Compound; Space group; Theory; Mean atomic volume [Å³/atom]
BiAl₄₀N₃₉; #8; r²SCAN; 11